Computed values

compound  space group  system  method  remark  total magnetic moment per atom [μ_B/atom]  experimental value
NiCoHfSi$_2$  I-4m2  -  DFT-PBEsol  -  0.1  -
FeBC  P63mc  (10-10) surface, 7.1 Å film  DFT-PBEsol  doubtful: the cells may differ in a second way, such as a distortion that only some of them made, so their differences needn't come from the stated change  0.8  -
Pd$_5$CoI$_2$  I4/mmm  -  DFT (LDA)  -  0.5  -
CoRh (11-20) surface  R-3m  6.5-Å-thick slab  DFT (r2SCAN)  -  1.4  -
rutile-type chromium dioxide (100) surface  -  8.9-Å-thick slab  DFT-PBE  -  0.7  -
Cr$_3$Te$_4$ (001) surface  C2/m  12.3-Å-thick slab  DFT-PBE  -  1.4  -
Ni$_2$PdCo$_3$Fe$_2$  Pmmm  -  DFT-PBEsol  -  1.5  -
NiPtCo  I4mm  -  DFT (r2SCAN)  -  1.0  -
Sn$_2$CdMnCu$_4$S$_8$  Amm2  -  RPBE  -  0.3  -
NbVO$_4$  I-4m2  -  DFT-PBE  -  0.3  -
MnSe  -  (001) film, about 10 Å thick, with Fe for the outermost Mn  DFT-PBEsol  -  1.7  -
Ni$_2$CoRh$_3$  R32  -  LDA (VWN)  -  0.8  -
HfTiCrN$_3$ (110) surface  I4mm  4.3-Å-thick slab  DFT (LDA)  -  0.3  -
iron platinum (FePt)  -  (110)-oriented film, roughly 8 Å in thickness, outermost Fe sites occupied by Ni  vdW-DF-cx  -  1.1  -
tetrataenite (FeNi)  -  (101) surface, 10.3-Å-thick slab  DFT-PBEsol  -  1.7  -
CoFeCdSb$_2$P$_6$O$_{24}$  R3  -  PBE+U  -  0.3  -
NiO  Fm-3m  (110) surface, 4.4 Å film  DFT-PBEsol  not the ground state; doubtful  0.1  -
α′-FeCo  -  -  DFT-PBE  -  2.3  saturation moment per atom 2.5 μB (ordered CsCl type, 298 K, atomically ordered, approximate value)
Heusler AlAu$_2$Mn  -  -  DFT-PBEsol  -  1.0  saturation moment per atom 0.775 μB
NiPtFe$_2$  Pmmm  -  DFT-PBEsol  -  1.6  -
iron diantimonide (FeSb$_2$)  -  (010)-oriented film, roughly 13 Å in thickness, outermost Sb sites occupied by Sn  DFT (LDA)  -  0.2  -
FeCoSi2  P21  (100) surface, 4.4 Å film  HSE03  -  0.7  -
Mo$_2$WCrAs$_4$I$_4$  -  two-dimensional crystal  DFT (LDA)  -  0.0  -
Fe4Co6MnPdNi4  Fmmm  -  AM05  -  1.6  -